First-principles data

Pd2AgAl [P4/mmm] was studied in DFT (r2SCAN) (remark: metallic, and in good metals electrons carry most of the heat), where its electronic thermal conductivity κ_e at 300 K estimated using the Wiedemann-Franz law equals 160 W/m·K, its B/G ratio equals 2.83, its longitudinal sound velocity v_L equals 4.75 km s⁻¹, its speed of sound (transverse waves) equals 2.33 km s⁻¹, its Debye sound velocity v_D equals 2.61 km s⁻¹, its Θ_D equals 315 K and its κ_ph,min equals 0.86 W/m·K.
Rb2NiBr2Cl2 [Cmmm] was studied in r2SCAN+U+rVV10, where its ⟨V_Bader⟩(Rb) equals 27.4 Å³, its ⟨V_Bader⟩(Ni) equals 16.6 Å³, its ⟨V_Bader⟩(Br) equals 40.3 Å³ and its ⟨V_Bader⟩(Cl) equals 33.0 Å³.